Simulation summary

PBEsol gives HfTaO4 [P21/c] (remark: doubtful) a density of states within about 0.4 eV of the Fermi energy of 0.465 states/eV per atom.